Calculated properties

| Formula | Symmetry | Functional | Magnetic moment [μB per atom] |
|---|---|---|---|
| cubic CaVO3 | Pm-3m | r²SCAN | 0.20 |